DFT results

With HISS, we obtain for N on O's site in amorphous Ga-Zn oxide (Ga:Zn = 2:1) (remark: a learned potential made the glass; not checked against measurements, and a related check on crystals missed; a single hole may be bound too weakly) a standard deviation over sites of the effective correlation energy U of 0.56 eV.
With PBEsol ΔSCF on HSE06 geometries, we obtain for an O atom (bonded to 2 Si at 1.59 to 1.78 Å with an angle of 120°; 2.3 Å from the defect's centre; 5.8 Å into the amorphous SiO2 from the other interface) at interstitial H (charge -1; 6.0 Å into the amorphous SiO2 from the interface) in a stack of SiO2 on Si(111) (remark: atoms' shifts narrowly missed their lab check; one small model of the interface) a core-level O 1s binding-energy shift (relative to the mean line inside the amorphous SiO2 without the defect) of -2.41 eV, an initial-state part of the O 1s shift (relative to the mean line inside the amorphous SiO2 without the defect) of -1.97 eV and a final-state (screening) part of the O 1s shift (relative to the mean line inside the amorphous SiO2 without the defect) of -0.44 eV.
With RPBE//r2SCAN+rVV10, we obtain for the reaction Ga(CH3)2* → GaCH3* + CH3* (decomposition of an adsorbed fragment; the group's CH3 moves to a surface Ge atom that is three or more bonds from its site, and its Ga atom bonds to a surface Ge atom that is bonded to its site) at neighbouring atoms of two dimers in one row (Ge-Ga(CH3)2 and Ge-CH3) on otherwise adsorbate-free Ge(001)-(2×1) (surface supercell of 2.56 nm²) (remark: not checked against measurements; the surface rearranged as it relaxed) a reaction energy of -0.21 eV and a reaction energy (to the product, at the best site found) of -0.54 eV.
With ωB97X-D3(BJ), we obtain for the transition state of the gas-phase protolysis Rh(EtCp)(chd) + HCOOH → Rh(HCOO)(chd) + EtCpH (singlet path; EtCpH: 1-ethylcyclopentadiene, chd: 1,3-cyclohexadiene) a Rh-C distance (breaking bond) of 2.27 Å, a Rh-C Mayer bond order (breaking bond) of 0.77, a H-O distance (breaking bond) of 1.24 Å, a H-O Mayer bond order (breaking bond) of 0.45, a Rh-O distance (forming bond) of 2.15 Å and a Rh-O Mayer bond order (forming bond) of 0.31.
Calculations on an In atom (bonded to 4 O and 1 H; to 5 O without the defect; 2.21 Å from the defect) at an O vacancy holding one H (charge +1; as H on metal; the missing O was bonded to 4 In and 1 Zn; nearest metals Zn at 2.1 Å, In at 2.3 Å, In at 2.3 Å, In at 2.5 Å and In at 2.7 Å) in amorphous In-Zn oxide (In:Zn = 2:1) with HSE06 on r2SCAN geometries (remark: such values missed their lab check, which had only other elements; a learned potential made the glass) yield a quadrupole coupling C_Q of ¹¹⁵In of 196 MHz.
Calculations on the removal of one surface atom as CO2(g) on diamond (100) surface, initially bare with (2×1) symmetric dimers, with 7.9 × 10¹⁴ O atoms/cm² adsorbed (cell area 1.01 nm²) with HSE06//r2SCAN+rVV10 (remark: not checked against measurements; a rebuilt layer, which a real surface needn't reach; an upper bound; r2SCAN+rVV10's magnetism here may be an artefact) yield a removal energy (at the easiest site found, with any ligands taken from the surface) of 1.32 eV.
With r2SCAN with semicore states, we obtain for an O atom (bonded to 2 Ga and 1 Zn at 1.85 to 1.92 Å) in amorphous ternary oxide containing gallium and zinc in a mole ratio of 5 to 1 (melt-quench model no. 4, without defects) (remark: such values missed their lab check; a learned potential made the glass) a quadrupole coupling C_Q of ¹⁷O of 4.69 MHz.
With rev-vdW-DF2, we obtain for MoI4 adsorbed on the Si-terminated Mo3Si(110) surface pre-covered by 7.4 Cl nm⁻² (A = 1.35 nm²) (remark: the layer rearranges into a higher form than its reference, and a lower one may exist) a net Bader charge on the adsorbate of 0.26 e, a work function change on adsorption of 0.03 eV and a highest harmonic wavenumber of the adsorbate of 218 cm-1.
With harmonic transition-state theory on RPBE//rev-vdW-DF2, we obtain for the reaction BH3* → BH2* + H* on Rh(211) precovered with 5.6 Cl per nm² (1.07 nm² cell) a log10 of the forward rate constant in s⁻¹ (200 °C) of 13.0, a log10 of the forward rate constant in s⁻¹ (300 °C) of 13.1, a log10 of the forward rate constant in s⁻¹ (400 °C) of 13.1 and a log10 of the backward rate constant in s⁻¹ (300 °C, per site at unit coverages) of 8.1.
Calculations on a free-standing (111) film of 6 cation layers cut from polar orthorhombic (Pca21) Hf0.5Zr0.5O2 (polar axis c, Hf and Zr in alternate planes, 1×2 cell, with 2 × (OH⁻ added on the positive face and H⁺ added on the negative face), doped with 1 Si for Hf per 91 Å² cell, dopants in the outermost cation layer at the polarization's positive face) with LDA on r2SCAN+rVV10 geometries (remark: the same calculation in r2SCAN+rVV10 missed its lab check; includes a lasting rearrangement of the host) yield a segregation energy from the film's middle (negative if favorable) of -1.619 eV per Si.
With r²SCAN, we obtain for a Zn atom (bonded to 4 O; 3.79 Å from the defect) at an O vacancy with one H 2.2 Å away (charge -1; as H on metal; the missing O was bonded to 1 Ga and 2 Zn; the metals nearest to the vacant site are In at 1.6 Å, In at 1.8 Å, Ga at 2.5 Å, Zn at 2.6 Å and Zn at 3.2 Å) in amorphous In-Ga-Zn oxide (In:Ga:Zn = 2:1:3) (remark: such values missed their lab check; a learned potential made the glass; the structure isn't a minimum in HSE06; metals trap two of the electrons, and in HSE06 such forms are almost never as stable as charge +1; includes a lasting rearrangement of the glass) a quadrupole coupling C_Q of ⁶⁷Zn of 27.6 MHz and a field-gradient asymmetry η of 0.76.
Calculations on a freestanding HfO2 membrane with (111) faces and 6 cation layers, derived from the monoclinic P21/c polymorph (La-doped at the slab center, 2 La on Hf sites and 1 oxygen vacancy per 49 Å², unpassivated) with r2SCAN+rVV10 (remark: not checked against measurements) yield a solution energy (taking up hexagonal La2O3 and giving off monoclinic HfO2) of 0.947 eV per La and a magnitude of the change on doping in the vacuum-level step of 0.11 eV.
With TASK, we obtain for interstitial H near the interface of SiO2 on relaxed Si0.75Ge0.25(001) (0.2 Å into the Si0.75Ge0.25 from interface 1, 2 Si neighbours at charge +1, 1 Si at charge -1) (remark: one site in one model; shallow levels aren't counted; its depth differs with its charge) a stable charge with the Fermi level at the VBM of Si0.75Ge0.25 of 1 e and a stable charge with the Fermi level at the CBM of Si0.75Ge0.25 of -1 e.
Calculations on the reaction O-SiH2I* + OH → O-SiHI* + H2O (hydrogen abstraction by a radical; following O-H* + SiH2I2 → O-SiH2I* + HI; the grafted Si is bonded to one O of the surface) on low-cristobalite SiO2(101) carrying 4.9 single (Q³) SiOH groups per 100 Å² (simulation cell of area 1.63 nm²) with transition-state theory on rev-vdW-DF2//r2SCAN+rVV10 (remark: not checked against measurements; a lower path may exist; depends by tenths of an eV on whether the radical is hydrogen-bonded; depends on whether the radical takes a hydrogen bond; the saddle may be that of another motion) yield a log10 of the rate constant of crossing the barrier in s⁻¹ (from the adsorbed state, 100 °C) of 10.5, a log10 of the rate constant of crossing the barrier in s⁻¹ (from the adsorbed state, 200 °C) of 11.1, a log10 of the rate constant of crossing the barrier in s⁻¹ (from the adsorbed state, 300 °C) of 11.5 and a log10 of the rate constant of crossing the barrier in s⁻¹ (from the adsorbed state, 400 °C) of 11.8.
Calculations on the reaction Hf* + F* + SiH4(g) → HfH* + SiH3F(g) at a top Hf atom (originally bonded to 6 F) on glassy HfOF2 (cell area 1.39 nm²) with r2SCAN+rVV10 (remark: not checked against measurements; one site of one small amorphous model) yield a reaction energy of the ligand's uptake of 1.11 eV.
With r²SCAN, we obtain for an O atom (bonded to 2 In and 2 Zn; 2.72 Å from the defect) at an O vacancy (charge 0; the missing O was bonded to 1 In, 1 Ga and 1 Zn; nearest metals In at 1.3 Å, Ga at 1.7 Å, Zn at 3.2 Å, In at 3.4 Å and Zn at 3.5 Å) in amorphous InGaZnO_x (In/Ga/Zn molar ratio 1/2/1) (remark: not checked against measurements; a learned potential made the glass; includes a lasting rearrangement of the glass; with the core hole its sign may differ) an initial-state O 1s binding-energy shift (relative to its element's mean in the defect-free film) of 0.55 eV and an initial-state O 1s binding-energy shift (relative to the same atom without the defect) of 0.19 eV.